{"compound": "TcY₂La", "space_group": "#62", "method": "a learned potential, quasi-harmonic to first order, on a structure that the potential relaxed and DFT didn't", "α_L (directional avg., 300 K, ML potential) [ppm/K]": 9.1, "MLIP-predicted mode-averaged Gruneisen parameter at T = 300 K": 1.11, "MLIP-predicted isochoric thermal pressure coefficient at 300 K [MPa/K]": 1.61, "linear thermal expansion coefficient along the a axis at 300 K from a machine-learning potential [ppm/K]": 19.2, "coefficient of thermal expansion in the b direction at 300 K calculated with a machine learning interatomic potential [ppm/K]": 12.6, "MLIP-predicted c-axis CTE at 300 K [ppm/K]": -4.7}
{"compound": "RuZr₆As₂", "space_group": "#189", "method": "a learned potential, quasi-harmonic to first order, on a structure that the potential relaxed and DFT didn't", "α_L (directional avg., 300 K, ML potential) [ppm/K]": 8.8, "MLIP-predicted mode-averaged Gruneisen parameter at T = 300 K": 1.74, "MLIP-predicted isochoric thermal pressure coefficient at 300 K [MPa/K]": 3.50, "linear thermal expansion coefficient along the a axis at 300 K from a machine-learning potential [ppm/K]": 1.3, "coefficient of thermal expansion in the b direction at 300 K calculated with a machine learning interatomic potential [ppm/K]": 1.3, "MLIP-predicted c-axis CTE at 300 K [ppm/K]": 23.6}
{"compound": "Sn₃Y₄", "space_group": "#220", "method": "a learned potential, quasi-harmonic to first order, on a structure that the potential relaxed and DFT didn't", "α_L (directional avg., 300 K, ML potential) [ppm/K]": 10.0, "MLIP-predicted mean CLTE, 300 K to 1000 K [ppm/K]": 10.3, "MLIP-predicted mode-averaged Gruneisen parameter at T = 300 K": 1.43, "MLIP-predicted isochoric thermal pressure coefficient at 300 K [MPa/K]": 2.05, "linear thermal expansion coefficient along the a axis at 300 K from a machine-learning potential [ppm/K]": 10.0, "coefficient of thermal expansion in the b direction at 300 K calculated with a machine learning interatomic potential [ppm/K]": 10.0}
{"compound": "Sr₂K₅P₃", "space_group": "#186", "method": "a learned potential, quasi-harmonic to first order, on a structure that the potential relaxed and DFT didn't", "α_L (directional avg., 300 K, ML potential) [ppm/K]": 22.7, "MLIP-predicted mode-averaged Gruneisen parameter at T = 300 K": 1.28, "MLIP-predicted isochoric thermal pressure coefficient at 300 K [MPa/K]": 1.65, "linear thermal expansion coefficient along the a axis at 300 K from a machine-learning potential [ppm/K]": 23.1, "coefficient of thermal expansion in the b direction at 300 K calculated with a machine learning interatomic potential [ppm/K]": 23.1, "MLIP-predicted c-axis CTE at 300 K [ppm/K]": 21.8}
{"compound": "Ga₂ZnIr₃", "space_group": "#123", "method": "a learned potential, quasi-harmonic to first order, on a structure that the potential relaxed and DFT didn't", "α_L (directional avg., 300 K, ML potential) [ppm/K]": 9.4, "MLIP-predicted mean CLTE, 300 K to 1000 K [ppm/K]": 9.8, "MLIP-predicted mode-averaged Gruneisen parameter at T = 300 K": 2.30, "MLIP-predicted isochoric thermal pressure coefficient at 300 K [MPa/K]": 6.60, "linear thermal expansion coefficient along the a axis at 300 K from a machine-learning potential [ppm/K]": 9.5, "coefficient of thermal expansion in the b direction at 300 K calculated with a machine learning interatomic potential [ppm/K]": 9.5}
{"compound": "Ir5CuZn2B2", "space_group": "P4/mbm", "method": "a learned potential, quasi-harmonic to first order, on a structure that the potential relaxed and DFT didn't", "α_L (directional avg., 300 K, ML potential) [ppm/K]": 9.5, "MLIP-predicted mean CLTE, 300 K to 1000 K [ppm/K]": 10.1, "MLIP-predicted mode-averaged Gruneisen parameter at T = 300 K": 2.40, "MLIP-predicted isochoric thermal pressure coefficient at 300 K [MPa/K]": 7.11, "linear thermal expansion coefficient along the a axis at 300 K from a machine-learning potential [ppm/K]": 11.4, "coefficient of thermal expansion in the b direction at 300 K calculated with a machine learning interatomic potential [ppm/K]": 11.4}
{"compound": "Co₄YLu", "space_group": "#216", "method": "a learned potential, quasi-harmonic to first order, on a structure that the potential relaxed and DFT didn't", "α_L (directional avg., 300 K, ML potential) [ppm/K]": 12.3, "MLIP-predicted mean CLTE, 300 K to 1000 K [ppm/K]": 12.8, "MLIP-predicted mode-averaged Gruneisen parameter at T = 300 K": 1.61, "MLIP-predicted isochoric thermal pressure coefficient at 300 K [MPa/K]": 4.18, "linear thermal expansion coefficient along the a axis at 300 K from a machine-learning potential [ppm/K]": 12.3, "coefficient of thermal expansion in the b direction at 300 K calculated with a machine learning interatomic potential [ppm/K]": 12.3}